Computed values

gaseous CuC10H17N2 in the saturated vapor over solid Cu2(C10H17N2)2 (C10H17N2 has SMILES CC1(C)CC2CC(C)(C)[N-]C2=N1), molecular crystal, space group Pbca, Z = 4; r2SCAN+rVV10//rev-vdW-DF2 (remark: the same calculation in rev-vdW-DF2 missed its lab check on differences between like compounds; melting and decomposition are ignored); mole fraction (at the temperature where the vapor pressure is 1 Torr): 4.6e-20
gaseous TaCl5 in the saturated vapor over solid Ta2Cl10, molecular crystal, space group C2/m, Z = 3 in the primitive cell; rev-vdW-DF2 (remark: this method missed its lab check on differences between like compounds; melting and decomposition are ignored; this functional's sublimation energies depend on the pseudopotentials); mole fraction (at the temperature where the vapor pressure is 1 Torr): 1